The (11-20) surface of RbMgSbBr6 in P312 (10.6 Å film) was studied in GGA-PBEsol, where its E_vac − E_VBM equals 6.54 eV.
BaHBr2 in P2/m was studied in GGA-PBEsol, where its mean electronic dielectric constant ε∞ equals 3.524 and its n_avg (long-wavelength limit, mean over directions) equals 1.877.
a (11-20)-oriented Sc2TeSe surface in P-6m2 (3.9 Å thick film) was studied in HSE06 hybrid DFT, where its vacuum work function equals 3.65 eV.
Within GGA-PBEsol, Mg2CdZnSe4 in P3m1 (remark: without LO-TO splitting) is found to have a highest-frequency Γ mode without LO–TO splitting of 307 cm⁻¹.
Within HSE06 hybrid DFT, Pd2SiGe5P4 in P1 is found to have a volume per atom of 18.3 Å^3/atom.
a (110)-oriented CaLa2Ni4Ga2 surface in C2/m (7.6 Å thick film) was studied in DFT-LDA, where its vacuum work function equals 3.08 eV.
Within r2SCAN+rVV10, a (110)-oriented TiTaNiAu surface in P4mm (6.7 Å thick film) is found to have a N(E) within ~0.2 eV of EF of 0.795 states/eV per atom.
Within HSE06+D3(BJ), a sheet of WMo4S5Se5 in Cm (1 layer) is found to have a calculated minimum direct band gap of 2.036 eV.
RbAuS2 in P4/mbm was studied in HSE06 hybrid DFT, where its unit-cell parameter a equals 7.876 angstrom, its unit-cell edge length c equals 3.539 angstrom, its crystal density equals 5.243 g/cm3, its average nearest-neighbour interatomic distance equals 2.649 angstrom and its shortest interatomic distance equals 2.358 angstrom.
Within HSE03, Ti7PtC5 in Cm (pair in the close arrangement) (remark: doubtful: it includes the strain energy of another functional's geometry) is found to have a binding energy Eb of the defect pair (negative for attraction) of 0.812 eV.
The neutral vanadium self-interstitial in Mo3VS6Se2 in Cm (simulation box of 24 atoms) was studied in OFR2 (remark: doubtful: the cells may differ in a second way, such as a distortion that only some of them made, so their differences needn't come from the stated change), where its N(E) within ~0.4 eV of EF equals 0.282 states/eV per atom.
a (110)-oriented WVO4 surface in I41md (7.1 Å thick film) was studied in r2SCAN meta-GGA, where its γ_surf equals 1.29 J/m2.
Within r2SCAN meta-GGA, SnGeTe3 in Ima2 is found to have a N(E) within ~0.4 eV of EF of 0.263 states/eV per atom.
Sr3Al2SnO9 in P-3m1 was studied in r2SCAN meta-GGA, where its calculated VBM–CBM gap equals 0.00 eV.
FeRu3Ga4 in P4/mmm was studied in r2SCAN meta-GGA, where its unit-cell parameter a equals 3.061 angstrom, its unit-cell edge length c equals 11.43 angstrom, its crystal density equals 9.889 g/cm3, its average nearest-neighbour interatomic distance equals 2.566 angstrom and its mean Ru–neighbor distance (8 nearest neighbors) equals 2.602 angstrom.
a (101)-oriented MgZr5Zn4 surface in P4/mmm (9.7 Å thick film) was studied in r2SCAN meta-GGA, where its γ_surf equals 1.80 J/m2.
a (100)-oriented SrS3 surface in Aea2 (16.9 Å thick film) was studied in PET-OMat-S (machine-learned potential), where its γ_surf equals 0.25 J/m2.
Fe substituting for Mo (next to 6 Mo, 4 Nb and 4 Ti) in Ti2NbMo3 in C2 (1 in 12) was studied in GGA-PBEsol, where its substitutional energy equals 0.18 eV.
Within PET-OMat-S (machine-learned potential), CuFeCoGe2 in Pmma is found to have a formation energy from the elements of -0.13 eV/atom.
Within GGA-PBEsol, a N substitutional on S (site 3 of 4) in Ti2Sn2S5Se3 in Cm (substitution level 1/10) is found to have a substitutional energy of 1.75 eV.
A Hg substitutional on In (site 3 of 3) in In5Ga2Sb7 in F222 (substitution level 1/15) was studied in GGA-PBEsol, where its substitutional energy equals 0.09 eV.
Within GGA-PBEsol, a neutral Pt monovacancy (site 1 of 2) in Fe2Pt3 in Fdd2 (simulation box of 30 atoms) is found to have a N(E) within ~0.4 eV of EF of 0.889 states/eV per atom, a degree of spin polarisation around EF of -44.38 %, a net magnetic moment of the simulation cell (spin only) of 42.6 Bohr magnetons and a largest local spin magnetic moment μ_spin of 3.124 Bohr magnetons.
A Cl substitutional on N in BaPdN in P42/mmc (substitution level 1/8) was studied in r2SCAN meta-GGA, where its unit-cell edge length c equals 8.219 angstrom, its average nearest-neighbor distance at the 2-coordinate dopant site equals 2.240 angstrom and its ΔV/V (per-atom volumes) equals 4.603 %.
Within WC, the neutral Ga self-interstitial in Ga4PAsSb2 in Amm2 (32-atom host supercell, chemical potentials taken from the elemental phases) (remark: doubtful: it includes the strain energy of another functional's geometry) is found to have a defect formation enthalpy ΔHf of 1.53 eV.
An In substitutional on Mo (site 2 of 2) in Mo2Si5C7 in R3m (25% In substitution) was studied in MS-PBEl, where its N(E) within ~0.4 eV of EF equals 0.211 states/eV per atom.
Y2ZrIr3 in P63/mmc was studied in PET-OMat-S (machine-learned potential), where its formation energy from the elements equals -0.86 eV/atom.
An In substitutional on Sn (site 3 of 4) in TaSn4S7Se3 in P3m1 (substitution level 1/12) was studied in PET-MAD-S 1.6 (machine-learned potential) (remark: doubtful: it includes the strain energy of another functional's geometry), where its substitutional energy equals 0.27 eV.
Within EV93, the (11-20) surface of GdAl2Si2 in P-3m1 (6.3 Å film) is found to have a vacuum work function of 3.60 eV.
a (110)-oriented Sc4PtIn3 surface in P4/mmm (4.6 Å thick film) was studied in GGA-PBEsol, where its γ_surf equals 1.13 J/m2.
HgZnS2 in R3m was studied in HSE06 hybrid DFT, where its calculated minimum direct band gap equals 1.423 eV.
The (101) surface of KTlCl4 in I41/a (12.6 Å film) was studied in HLE17, where its E_vac − E_VBM equals 8.85 eV.
a (010)-oriented Ti5NbCo6 surface in Immm (9.7 Å thick film) was studied in r2SCAN meta-GGA, where its N(E) within ~0.2 eV of EF equals 0.818 states/eV per atom.